Q: What does GGA-PBEsol give for TlAl₂CAs (space group P4mm) (+2% equibiaxial strain in (001))?
A: The strain perpendicular to the (001) plane is -2.180 %.

Task: estimate the GGA-PBEsol result for AlBN₂ (space group R3m) (-2% equibiaxial strain in (0001)) (remark: doubtful).
Answer: hole conductivity effective mass (directional harmonic mean) 0.736 mₑ

Task: estimate the PBE+SOC result for ordered Hg₀.₇₅Cd₀.₂₅ (space group P6₃/mmc).
Answer: calculated E_gap 0.00 eV

Q: What does GGA-PBE give for LaYO₃ (space group P3m1)?
A: The conduction-band effective mass is 1.03 mₑ.

Q: What does GFN1-xTB (tight binding) give for ordered Ge₀.₂₅Si₀.₇₅ (space group Pmc2₁) (strained +6.75% in shear between [001] and [100])?
A: The lowest q = 0 optical phonon frequency ν_opt (minus sign if imaginary) is 64.35 cm-1.

Q: What does LAK give for ScBN2 (space group P3m1)?
A: The heat of formation is -0.75 eV per atom.

Task: estimate the PW91 result for InSc₂N₃ (space group P3̄m1) (cell parameters taken from YSc₂N₃).
Answer: calculated E_gap 1.01 eV

Q: What does HSE06@PBE give for ordered Si₀.₂₅Ge₀.₇₅O₂ (space group Immm) (-3% equibiaxial strain in (001))?
A: The calculated E_gap is 5.04 eV.